silicon (Si), Mo_Si, charge -1, spin 1/2, about D2d symmetry, nucleus: Si with 4 Si at 2.36 Å, 6.67 Å from the atom with the most spin, mean of 8 alike | PBEsol on HSE06 geometries (remark: the isotropic part lacks core polarization) | A_iso(²⁹Si) 2.03 MHz | ²⁹Si dipolar hyperfine coupling T (A∥ = a_iso + 2T) 0.04 MHz